Computed values

r2SCAN meta-GGA run on Si (elemental silicon), interstitial cobalt adjacent to a substitutional carbon dopant (Co(i)–C(Si)), spin state with total moment 2 μB for defect charge +1 and 1 μB for defect charge 0 (remark: the pair isn't bound at some charges; one charge would lose its carrier to a band; from an extrapolated curve; such values missed their lab check) finished: reorganization energy in charge state +1, from the optimized geometry of charge state 0 = 0.16 eV, Huang–Rhys factor in charge state +1, starting from the geometry of charge state 0 = 8.2
HSE06 hybrid DFT run on AlN (aluminium nitride), vacant aluminum site adjacent to a substitutional sulfur impurity at the nitrogen site (Va(Al)–S(N)), spin state with total moment 3 μB for defect charge +1 and 2 μB for defect charge 0 (remark: the spin is unsure; such values missed their lab check) finished: reorganization energy in charge state +1, from the optimized geometry of charge state 0 = 0.78 eV, Huang–Rhys factor in charge state +1, starting from the geometry of charge state 0 = 12, ħω_eff, charge state q = +1, along the +1/0 configuration coordinate = 60 meV, reorganization energy in charge state 0, from the optimized geometry of charge state +1 = 0.71 eV, Huang–Rhys factor in charge state 0, starting from the geometry of charge state +1 = 9.9, ħω_eff, charge state q = 0, along the +1/0 configuration coordinate = 63 meV